Calculated properties

Crystal; System; Theory; Remark; Result
hcp Ru(0001) / Zr-terminated CuAl2-type Zr2Si(110) junction; lower crystal first, 4:1 ratio of surface cells, max. strain 1%, 27° between close-packed directions of adjacent crystals; r²SCAN; "an idealized interface; the two crystals' first layers interlock"; interplanar distance across the Ru/Zr₂Si interface (Ru lower, Zr₂Si upper) 0.40 Å
N-terminated rock-salt TaN(111) / C54 TiSi2(001) junction; order: bottom to top, matched surface cells: 7:3, maximum strain: 0.3%, rotation of close-packed rows from the preceding crystal's: 18°, axis convention: a < b < c; r²SCAN; "an idealized interface; a layer is distorted or partly rebuilt"; "interlayer spacing (between the lower TaN and the upper TiSi2) 1.34 Å; shortest Ta–Si distance across the lower TaN/upper TiSi₂ interface 2.57 Å"
hcp Ru(0001) / Mo-terminated W5Si3-type Mo5Si3(110) junction; lower crystal first, 16:3 ratio of surface cells, max. strain 1.3%, 9° between close-packed directions of adjacent crystals; r²SCAN; "an idealized interface; the two crystals' first layers interlock; a lower structure may exist"; interplanar distance across the Ru/Mo₅Si₃ interface (Ru lower, Mo₅Si₃ upper) 0.24 Å